DFT results

[r2SCAN+D3(BJ)-ATM] CsK2RhO2 [I4/mmm], neutral potassium on the cesium site, 30-atom simulation cell: total spin moment ms of the cell = 10 μB, max. atomic spin moment ms = 1.182 μB
[GGA-PBEsol] Sc3CoIn3Ge2 [P-62m]: formation energy = -0.54 eV atom⁻¹
[r2SCAN+D3(BJ)] stannite-type Cu2HgSnTe4, rhenium-on-mercury substitution, sublattice concentration 1/4: substitution energy = 2.85 eV
[HSE] TiNb3Co4Si4 [Pm]: computed electronic band gap = 0.00 eV
[r²SCAN] Ca2Cu4GeAs3 [P-4m2], neutral As vacancy (5-fold site), 30-atom cell, from the pure elements: formation energy = 3.00 eV
[PET-OMat-S (machine-learned potential)] Fe5Ir [P4/mmm]: incompressibility = 150 GPa
[optB88-vdW] LaFI2, bismuth-on-lanthanum substitution in a sheet, sublattice concentration 1/9: E_vac − E_VBM = 6.48 eV
[GGA-PBEsol] delta-Cr, vanadium on a lattice site (14-fold site), sublattice concentration 1/32: substitution energy = -0.15 eV
[MS0] Cr4AgZnTe8 [F-43m] (remark: doubtful: it includes the strain energy of another functional's geometry): formation energy = -0.39 eV atom⁻¹
[r²SCAN] CdHgSSe [P3m1], neutral mercury vacancy defect (next to 3 S and 1 Se), 36-atom supercell, elemental reference states: formation energy = 2.53 eV
[HSE] AuCoO2 (11-20) surface [R-3m], 12.9 Å thick film: E_vac − E_VBM = 4.82 eV
[PET-OMAD-S+D3(BJ) (machine-learned potential)] HfSTe [P21/m], neutral Hf vacancy, 24-atom cell, from the pure elements: formation energy = 5.08 eV
[r²SCAN] Mn2Pd6Ag (100) surface [C2/m], 16.4 Å thick film (remark: not the ground state): electronic density of states near the Fermi level (within about 0.2 eV) = 0.533 states/eV per atom, spin polarization near EF = -20.04 %, max. atomic spin moment ms = 4.394 μB
[DFT-LDA] Cu2SnCl6 [R3], two-dimensional (2D) nanosheet, 1 layer thick: CBM effective mass = 0.49 m_e
[HSE] Ca2SiO4 (001) surface [C2/c], 8.9 Å thick film: computed minimum direct band gap = 5.453 eV
[DFT-LDA] CaAgGe2 (110) surface [Pnma], 9.2 Å thick film (remark: doubtful): electronic density of states near the Fermi level (within about 0.2 eV) = 0.339 states/eV per atom